Computed values

Q: What does r2SCAN+rVV10 give for a top Al atom (originally bonded to 6 F) carrying 3 CF3COO (the surface has 3 F fewer) on α-AlF3(01-12) at its sixfold site (1.92 nm² cell) (remark: a state may be metastable)?
A: The Bader charge of the Al atom is 2.64 e, the total Bader charge of the ligands is -2.59 e, the outward displacement of the Al atom is 0.06 Å, the length of the Al atom's shortest bond to the surface is 1.79 Å and the number of the Al atom's remaining bonds to the surface is 3.